Simulation summary

* the reaction cyclo[CH2CH2CH2CH2CH2]* → cyclo[CH2CH2CH2CH2CH]* + H* on Si-terminated HfSi(210) (axes b < c < a): rev-vdW-DF2 (remark: this method missed its lab check) forward activation barrier from the adsorbed reactant 0.94 eV, energy of the activated complex relative to the reactant in the gas phase 0.35 eV
* reaction Ru(C6H6)(chd)* → Ru(C6H6)* + chd* on Ru(10-15) precovered with 1.2 chd per nm², 1.69 nm² cell, chd: 1,3-cyclohexadiene: RPBE//rev-vdW-DF2 (remark: an adsorbate's ring lies on the surface, and has nearly left its metal; DFT didn't follow the whole path) forward activation barrier from the adsorbed reactant 0.26 eV
* reaction Mo(PhEt)2* → Mo(PhEt)* + PhEt* on Mo(111), PhEt: ethylbenzene: r²SCAN+rVV10//rev-vdW-DF2 (remark: the same calculation in rev-vdW-DF2 missed its lab check; an adsorbate's ring lies on the surface, and has nearly left its metal) forward activation barrier from the adsorbed reactant 0.21 eV
* bond-breaking step RhH(PF₃)₄* → Rh(PF₃)₄* + H* on oxygen-precovered rhodium (111), 7.6 O nm⁻², 1.57 nm² cell: optB88-vdW//rev-vdW-DF2 (remark: the same calculation in rev-vdW-DF2 missed its lab check on clean surfaces' barriers; an adsorbed state may be short-lived; it may split as it lands; the layer has a lower arrangement that the search missed; the search may have missed a lower arrangement of the layer) forward activation barrier from the adsorbed reactant 0.90 eV
* cleavage of C₂H₄* into CH₂CH* and H* on the Al/Cu-terminated (101) surface of θ-phase CuAl₂: rev-vdW-DF2 (remark: this method missed its lab check) forward activation barrier from the adsorbed reactant 1.19 eV, energy of the activated complex relative to the reactant in the gas phase 0.68 eV
* the reaction SiH2Cl2* → SiH2Cl* + Cl* on Si-terminated CoSi2(111) precovered with 4.0 (Cp) per nm², 1.49 nm² cell: r²SCAN+rVV10//rev-vdW-DF2 (remark: the same calculation in rev-vdW-DF2 missed its lab check on clean surfaces' barriers; the layer has a lower arrangement that the search missed; the barrier may be too low, as DFT didn't follow the whole path) forward activation barrier from the adsorbed reactant 1.82 eV, energy of the activated complex relative to the reactant in the gas phase 1.38 eV
* the reaction CCHCHCHC* → CHCHC* + CHC* on Sc/Si-terminated ScSi(010) (axes c < a < b): rev-vdW-DF2 (remark: this method missed its lab check; a much lower path may exist) forward activation barrier from the adsorbed reactant 1.75 eV
* the reaction CHNH* → HCN* + H* on Pt(111): r²SCAN+rVV10//rev-vdW-DF2 (remark: the same calculation in rev-vdW-DF2 missed its lab check) forward activation barrier from the adsorbed reactant 1.34 eV
* reaction dmap* → CH3N(CH3)CH2C(CH3)O* + H* on Ni/Si-terminated NiSi(111) precovered with 10.4 O per nm², 1.16 nm² cell, dmap: 1-dimethylamino-2-propoxide: RPBE//rev-vdW-DF2 (remark: the surface itself rearranges; the layer rearranges into a lower form than its reference; the layer has a lower arrangement that the search missed; counts from the reactant's rearranged layer; the search may have missed a lower arrangement of the layer; may include a further rebuilding of the surface) forward activation barrier from the adsorbed reactant 1.93 eV
* transfer of N(CH₃)₂ from adsorbed Al(N(CH₃)₂)(Me-amd) onto the Al/Ru-terminated RuAl(110) surface to leave adsorbed Al(Me-amd), Me-amd: N,N'-dimethylacetamidinate: r²SCAN+rVV10//rev-vdW-DF2 (remark: the same calculation in rev-vdW-DF2 missed its lab check; the slab's lower magnetic state isn't used) forward activation barrier from the adsorbed reactant 0.76 eV
* dissociation of adsorbed AlH(CH₃)₂ into Al(CH₃)₂* and H* on the Al/Ni-terminated (110) surface of NiAl at a Cp precoverage of 2.4 nm⁻², 1.64 nm² cell: rev-vdW-DF2 (remark: this method missed its lab check on clean surfaces' barriers; the layer rearranges into a higher form than its reference, and a lower one may exist; the search may have missed a lower arrangement of the layer) forward activation barrier from the adsorbed reactant 0.14 eV, reverse barrier referenced to the products adsorbed separately 0.22 eV
* Hf(NH₃)I* dissociation to Hf(NH₂)I* + H* on the HfN(100) surface exposing both Hf and N: rev-vdW-DF2 (remark: this method missed its lab check; the barrier may be too low, as DFT didn't follow the whole path) forward activation barrier from the adsorbed reactant 0.40 eV